Simulation summary

## LiGeTaO5 (space group C2/c, #15), uniaxial strain ∥ [010]: +2.4%
PBEsol results
remark: doubtful
electron effective mass m*: 1.04 m_0

## SnTiSr2O6 (space group I4/m, #87), under biaxial strain of -1.5% in the (100) plane
optB88-vdW results
remark: doubtful
electron effective mass m*: 0.58 m_0

## HfSnO3 (space group R-3, #148), under biaxial strain of -3% in the (0001) plane
rev-vdW-DF2 results
electron effective mass m*: 0.98 m_0

## GeTi3O8 (space group P312), -1.5% uniaxial strain along [0001]
GFN1-xTB (tight binding) results
electron effective mass m*: 2.29 m_0

## WTiO5 (space group Pmc2_1, #26), under biaxial strain of +1% in the (001) plane
PBE results
remark: doubtful
electron effective mass m*: 1.41 m_0

## Al2Cs2SO3 (space group R-3m, #166), under biaxial strain of +1.5% in the (0001) plane
PBE results
electron effective mass m*: 0.34 m_0

## HfZrGe2O8 (space group Pmm2)
PBEsol results
electron effective mass m*: 0.44 m_0

## wurtzite GaP (space group P6_3mc, #186), under biaxial strain of -1% in the (0001) plane
PBE results
remark: doubtful
electron effective mass m*: 0.33 m_0
measured: unstrained GaP (zincblende, F-43m): electron mass = 0.35 m_e (X minimum)

## ordered Sn0.5Si0.5O2 (space group Cmmm, #65), under biaxial strain of -1% in the (001) plane
PBEsol+D3(BJ) results
electron effective mass m*: 0.28 m_0

## InF3 (space group Pm-3m, #221)
PW91 results
electron effective mass m*: 0.40 m_0

## rhombohedral Al4C3, +4.5% biaxial strain parallel to (0001), zero out-of-plane strain
r2SCAN results
electron effective mass m*: 0.30 m_0

## ordered Hf0.4Zr0.6O2 (space group R-3m, #166), uniaxial strain ∥ [0001]: -3%
LAK results
electron effective mass m*: 1.04 m_0

## BiSbS3, 2D sheet
PBE results
electron effective mass m*: 0.16 m_0

## ZrK2O3 (space group Pnma, #62), [001], [010] shear strain component = +2.25%
PBEsol results
electron effective mass m*: 0.52 m_0

## ScYSi2O7 (space group C2, #5)
PBEsol results
electron effective mass m*: 1.83 m_0

## HgCs2Se (space group Fm-3m, #225)
vdW-DF-C09 results
electron effective mass m*: 0.27 m_0

## AlGaAg2O4 (space group P-3m1, #164)
PBEsol results
electron effective mass m*: 0.36 m_0

## NbTiBaKO6 (space group F-43m, #216)
WC results
electron effective mass m*: 0.47 m_0

## Ba2ZrTiO6 (space group Pmm2)
AM05 results
electron effective mass m*: 0.67 m_0

## Li4NH (space group I4_1/a, #88), under biaxial strain of -1% in the (100) plane
PBEsol results
electron effective mass m*: 0.48 m_0

## Bi2BaTe4, 2D sheet
PBEsol results
electron effective mass m*: 0.11 m_0

## InYSc2O6 (space group R3, #146), +1.5% biaxial strain parallel to (0001), zero out-of-plane strain
GLLB-SC results
electron effective mass m*: 0.55 m_0

## AlGa2InS6 (space group Cm, #8)
PBE results
electron effective mass m*: 0.16 m_0

## ordered Cd0.5Zn0.5S (space group Cm, #8)
PBE results
electron effective mass m*: 0.16 m_0

## LuLaMgO4 (space group I4mm, #107)
MS2 results
electron effective mass m*: 0.53 m_0

## B12PbSn (space group P4/mmm, #123), under 6 GPa
PBE results
remark: doubtful
electron effective mass m*: 0.26 m_0

## AlGa6N7 (space group C2/m, #12), under biaxial strain of +1% in the (100) plane
LDA results
electron effective mass m*: 0.23 m_0

## CaH2GeO4 (space group I-42d, #122)
PBEsol results
electron effective mass m*: 0.43 m_0

## willemite-II Si3N4, under biaxial strain of +1.2% in the (111) plane
PBEsol results
electron effective mass m*: 0.72 m_0
measured: Si3N4 (amorphous): electron mass = 0.5 m_e (film, approximate value)

## ZrSiC2 (space group P3m1, #156)
RPBE results
electron effective mass m*: 0.58 m_0

## hexagonal La2O3 (space group P-3m1), -1% uniaxial strain along [0001]
PBE+D3(BJ) results
remark: doubtful
electron effective mass m*: 1.49 m_0

## ZnCa3O4 (space group Pm-3m, #221)
PBEsol results
electron effective mass m*: 0.20 m_0